{"formula": "CrMnFe₄As₂", "sg": "P2₁/m, #11", "xc": "r²SCAN", "density [g/cm³]": 7.14, "energy above competing phases [meV/atom]": 47, "cohesive energy [eV/atom]": 4.06, "states at Fermi level [per eV per atom]": 0.44}
{"formula": "Nb2SeI6", "sg": "P-1", "xc": "r2SCAN+rVV10", "density [g/cm³]": 5.32, "energy above competing phases [meV/atom]": 22, "cohesive energy [eV/atom]": 3.41}
{"formula": "Lu2Rh5B2", "sg": "Pbam", "xc": "PBE", "density [g/cm³]": 10.82, "energy above competing phases [meV/atom]": 49, "cohesive energy [eV/atom]": 6.24, "states at Fermi level [per eV per atom]": 0.35}
{"formula": "NiSO₄", "sg": "Cmcm, #63", "experiment": "density 4.01 g/cm³ (orthorhombic (I), X-ray density, X-ray diffraction)", "xc": "r²SCAN", "density [g/cm³]": 4.03, "cohesive energy [eV/atom]": 4.57}
{"formula": "TaXeF7", "sg": "P1", "xc": "r2SCAN+D4", "density [g/cm³]": 4.57, "energy above competing phases [meV/atom]": 9}
{"formula": "KNi₅BeAs₂", "sg": "P4/mmm, #123", "xc": "r²SCAN", "density [g/cm³]": 6.03, "cohesive energy [eV/atom]": 4.05, "states at Fermi level [per eV per atom]": 0.47}
{"formula": "LaNi5H6", "sg": "P3m1", "experiment": "LaNi5H6 (phase not stated): density 6.43 g/cm³", "xc": "r²SCAN", "density [g/cm³]": 7.04, "energy above competing phases [meV/atom]": 110, "cohesive energy [eV/atom]": 3.67, "states at Fermi level [per eV per atom]": 0.37}
{"formula": "NaMn₂O₃(OH)", "sg": "P-1, #2", "xc": "r2SCAN+U+rVV10", "density [g/cm³]": 3.90}
{"formula": "Zr2NH", "sg": "P3m1", "xc": "r²SCAN", "density [g/cm³]": 6.54, "energy above competing phases [meV/atom]": -49, "cohesive energy [eV/atom]": 5.92, "states at Fermi level [per eV per atom]": 0.20}
{"formula": "PaN2", "sg": "C2/m", "xc": "PBEsol", "density [g/cm³]": 11.09}
{"formula": "CsCuF₅", "sg": "Cc, #9", "xc": "r²SCAN", "density [g/cm³]": 4.03, "energy above competing phases [meV/atom]": 3, "cohesive energy [eV/atom]": 3.18}
{"formula": "V4Os2BeSi", "sg": "C2", "xc": "r²SCAN", "density [g/cm³]": 10.31, "cohesive energy [eV/atom]": 5.88, "states at Fermi level [per eV per atom]": 0.54}